DFT results

| Formula | Space group | Theory | Formation energy [eV/atom] | observed |
|---|---|---|---|---|
| CoSi | Pnma | DFT-PBEsol | -0.6 | CoSi (P213): formation enthalpy -100 kJ/mol (298 K) |